DFT results

[HSE06 hybrid DFT] CuInAlGa3O8 (R3m) (remark: doubtful: it includes the strain energy of another functional's geometry): enthalpy of formation = -1.9 eV/atom
[DFT (PBEsol)] BeCdZn2S4 (Cm): direction-averaged hole mass m_h (harmonic mean) = 0.445 m_e, Hill-averaged shear modulus G_H = 32.24 GPa, E_Hill = 84.72 GPa, ν_VRH = 0.314, polycrystalline longitudinal elastic wave velocity v_l = 5.362 km/s
[PET-MAD-S 1.6 (machine-learned potential)] MoWSi4 (Cmmm): Hill-averaged shear modulus G_H = 175.7 GPa, E_Hill = 406.6 GPa, ν_VRH = 0.157, polycrystalline longitudinal elastic wave velocity v_l = 7.272 km/s, S-wave velocity of the polycrystalline material = 4.639 km/s, elastic-constant Debye temperature T_D = 640.9 K
[PBEsol+D3(BJ)] BiInSb2S6 (Cm): computed direct gap E_g,dir = 0.738 eV